DFT results

CaZn$_2$ (P6$_3$/mmc), V$_{Zn}^{×}$ defect (12-fold site), 36-atom cell | DFT-r2SCAN | mean radial shift ⟨Δr⟩ of the defect's first neighbours (negative if inward) 0.013 Å | maximum host-atom displacement Δr$_{max}$ 0.150 Å
Ti$_3$VC$_2$P$_2$ (P3m1), P$_{C}^{×}$ defect (next to 3 Ti and 3 V), 32-atom cell, from the pure elements | PET-MAD-S 1.6 (machine-learned potential) | E$_f$ 0.55 eV
Pd20Te7 (R-3), Cu substituting for Pd (site 3 of 4), 1 in 20 | DFT-PBEsol | electronic DOS in a window of about ±0.4 eV centered on the Fermi energy 0.431 states/eV per atom
L12 MnNi3 (Pm-3m) | DFT-PBEsol | electronic DOS in a window of about ±0.4 eV centered on the Fermi energy 1.143 states/eV per atom | spin polarization around the Fermi energy 17.28 % | maximum atom-resolved spin moment 3.038 μ_B [lab value: ordered moment = 3.2 μB (for Mn, ordered alloy)]
HfTaSi$_2$C$_4$ (P3m1), (11$\bar{2}$0) surface plane, 6.5 Å film | DFT-HSE06 (remark: doubtful: it includes the strain energy of another functional's geometry) | surface energy γ 1.70 J/m2
Ge$_2$BiGaTe$_5$ (R3m), Al$_{Ge}$ defect (site 1 of 2), 25% Al | r²SCAN+rVV10 | unit cell dimension a 4.155 Å | length of lattice vector c 52.06 Å | ⟨d$_{NN}$⟩ (dopant site, 3-fold coordination) 2.757 Å | volume change per atom -1.251 %
TiCoAl$_2$ (R$\bar{3}$m), (11$\bar{2}$0) surface plane, 5.5 Å film | DFT-PBEsol | electronic DOS in a window of about ±0.2 eV centered on the Fermi energy 1.117 states/eV per atom | spin polarization around the Fermi energy -27.02 % | maximum atom-resolved spin moment 1.022 μ_B
WPt (Amm2), Co substituting for Pt (next to 4 Pt and 8 W), 1 in 18 | DFT-PBEsol | substitutional energy 0.77 eV
NaCdPS$_4$ (I$\bar{4}$) | DFT (LDA) | effective mass of electrons 0.39 mₑ
La2IrPd (P4/mmm), (110) surface, 7.6 Å film | BLYP | electronic DOS in a window of about ±0.2 eV centered on the Fermi energy 0.565 states/eV per atom
Ge$_2$SbTe$_4$ (C2/m), (110) surface plane, 7.8 Å film | r²SCAN+SOC | theoretical band gap 0.00 eV
TiAgCuAl (P4mm), Al$_{Ag}^{×}$ defect, 32-atom cell | vdW-DF-cx | electronic DOS in a window of about ±0.4 eV centered on the Fermi energy 0.648 states/eV per atom